ZrFe4Al8 (I4/mmm): calculated and measured properties

### Lattice constant c
| source | value | notes |
|---|---|---|
| PBE | 4.98 Å | calculated |
| PBEsol | 4.932 Å | calculated |
| measured | 5.015 Å | - |

### Lattice constant a
| source | value | notes |
|---|---|---|
| PBEsol | 8.51 Å | calculated |
| PBE | 8.587 Å | calculated |
| measured | 8.631 Å | - |